{"compound": "MgYCu", "space_group": "P-62m", "method": "OFR2", "density of states within about 0.4 eV of the Fermi level [states/eV per atom]": 0.830}
{"compound": "AgAu₂InSb₂", "space_group": "#115", "method": "HSEsol", "density of states within about 0.4 eV of the Fermi level [states/eV per atom]": 0.307}
{"compound": "EuRhSi3", "space_group": "I4mm", "system": "neutral Eu vacancy, 25-atom cell", "method": "HSE12", "density of states within about 0.4 eV of the Fermi level [states/eV per atom]": 0.345, "spin polarisation near the Fermi level [%]": 2.73, "net spin moment of the cell [μB]": 27.64, "largest spin moment on one atom [μB]": 6.880}
{"compound": "Fe₃Ga₂", "space_group": "#166", "method": "r2SCAN", "remark": "doubtful: the run may have ended in a false, metastable or unconverged electronic or spin state", "density of states within about 0.4 eV of the Fermi level [states/eV per atom]": 0.530, "spin polarisation near the Fermi level [%]": -46.17, "largest spin moment on one atom [μB]": 2.709}
{"compound": "Pt₅ZnAs", "space_group": "#123", "system": "Bᵢ× center, periodic cell with 28 atoms", "method": "PBEsol", "density of states within about 0.4 eV of the Fermi level [states/eV per atom]": 0.272}
{"compound": "BaCo₂S₃", "space_group": "#63", "system": "Se_{S} center (4-fold site), 1/12 substitution", "method": "PBEsol", "remark": "doubtful: it relaxed to a cell whose proportions differ from the given one's by over 8%", "density of states within about 0.4 eV of the Fermi level [states/eV per atom]": 0.768, "spin polarisation near the Fermi level [%]": 2.92, "net spin moment of the cell [μB]": 7.823, "largest spin moment on one atom [μB]": 0.854}
{"compound": "δ′-Ti₂N", "system": "Rh_{Ti} center, 1/20 substitution", "method": "optB88-vdW", "density of states within about 0.4 eV of the Fermi level [states/eV per atom]": 0.616}
{"compound": "FeCoAs₄", "space_group": "#10", "system": "Pb_{As} center (next to 1 As, 2 Co and 1 Fe), 1/16 substitution", "method": "AM05", "remark": "doubtful: the average over energy may be far from the value at the Fermi level itself, and can even change the other way", "density of states within about 0.4 eV of the Fermi level [states/eV per atom]": 0.434}
{"compound": "BaRu₂Ge₂", "space_group": "#70", "system": "Vac_{Ge}× center, periodic cell with 30 atoms", "method": "r2SCAN+SOC", "density of states within about 0.4 eV of the Fermi level [states/eV per atom]": 0.442}
{"compound": "La₂RuCo₃", "space_group": "#194", "method": "r2SCAN+SOC", "density of states within about 0.4 eV of the Fermi level [states/eV per atom]": 1.217}
{"compound": "Ca₄MgAg", "space_group": "#123", "system": "Li_{Ag} center, 1/4 substitution", "method": "PBEsol", "density of states within about 0.4 eV of the Fermi level [states/eV per atom]": 0.931}
{"compound": "Ca₂Au₄AgAl₃", "space_group": "#115", "system": "Oᵢ× center, periodic cell with 30 atoms", "method": "LDA", "density of states within about 0.4 eV of the Fermi level [states/eV per atom]": 0.408}
{"compound": "Fe₆Pd₈CoNi", "space_group": "#65", "method": "HISS", "density of states within about 0.4 eV of the Fermi level [states/eV per atom]": 0.298, "spin polarisation near the Fermi level [%]": -37.59, "largest spin moment on one atom [μB]": 3.551}
{"compound": "HfV₆Sn₆", "space_group": "#191", "method": "optPBE-vdW", "density of states within about 0.4 eV of the Fermi level [states/eV per atom]": 0.676}
{"compound": "CuCrSnSe₄", "space_group": "#74", "method": "LDA", "density of states within about 0.4 eV of the Fermi level [states/eV per atom]": 0.333, "spin polarisation near the Fermi level [%]": 23.40, "largest spin moment on one atom [μB]": 2.877}
{"compound": "TiMo₃S₄Se₄", "space_group": "#156", "system": "Vac_{Se}× center (site 1 of 4), periodic cell with 36 atoms", "method": "HSE06+D3(BJ)", "density of states within about 0.4 eV of the Fermi level [states/eV per atom]": 0.068}